DFT results

compound  space group  functional  calculated band-gap energy [eV]
BiHfInSe  #129  r2SCAN+rVV10  0.0
Fe₂S₈SiZn₃  #4  DFT (r2SCAN)  1.3
W3Se5S5  P1  hybrid DFT (HSE06)  1.7
BaSrVWO6  R-3m  hybrid DFT (HSE06)  1.1